Simulation summary

At the rev-vdW-DF2 level, Ge2Ga2Te5 [P-3m1] ((0001) biaxial strain, ε = -1.2%) shows a strain normal to the (0001) plane of 1.174 %.

According to GGA-PBE, CdCo [P-6m2] (remark: doubtful: it includes the strain energy of another functional's geometry) has an energy of formation of 0.49 eV per atom.

At the rev-vdW-DF2 level, InB2N3 [Cmcm] shows a mean electron mass of 0.39 electron masses.

At the GGA-PBE level, CuK2As [Cmcm] ((001) biaxial strain, ε = -2.25%) (remark: doubtful) shows a mean electron mass of 0.28 electron masses.

According to CHGNet 0.3.0 (machine-learned potential), WCoP [Pnma] ((001) biaxial strain, ε = +3%) (remark: doubtful: it relaxed to a cell whose proportions differ from the given one's by over 8%) has a volume of 12.5 Å³ per atom.

According to DFT-LDA, MoW2S9 [Cmmm] has a density of states within about 0.4 eV of the Fermi level of 0.655 states/eV per atom.

According to r2SCAN+rVV10, Mo2WNbSe8 [P-6m2] (+1.5% axial strain in the [1-100] direction) has a computed band gap of 0.00 eV.

At the PBEsol+D3 level, lonsdaleite (carbon) shows a hole mass (harmonic mean over directions) of 0.454 m_e. Experiment gives C (diamond, Fd-3m) a hole mass of 0.75 m_e (298 K).